orthorhombic ordered Si$_{0.125}$Ge$_{0.875}$ in Pmm2; PET-OMat-S (machine-learned potential); E$_f$: 0.01 eV per atom